Task: estimate the PBEsol on r2SCAN geometries result for Na on Ru's site in amorphous Ru50Ti50 (mean over sites) (remark: not checked against measurements; a learned potential made the glass; only 2 sites gave a value; sites were chosen for an easy hop of the host's atom).
Answer: E$_{bind}$ to an adjacent Ru vacancy (> 0 for attraction) 0.11 eV

Task: estimate the PBEsol on r2SCAN geometries result for substitutional P on the Ru site in amorphous Ru$_{72}$B$_{28}$ (arithmetic mean over sites) (remark: not checked against measurements; a learned potential made the glass; some hops differ from the host atom's; sites were chosen for an easy hop of the host's atom).
Answer: E$_{bind}$ to an adjacent Ru vacancy (> 0 for attraction) 0.36 eV

Q: What does r2SCAN give for substitutional Hf on the Ru site in amorphous Ru$_{50}$Ta$_{50}$ (arithmetic mean over sites) (remark: not checked against measurements; a learned potential made the glass; only 1 site gave a value; sites were chosen for an easy hop of the host's atom)?
A: The E$_{bind}$ to an adjacent Ru vacancy (> 0 for attraction) is 0.09 eV.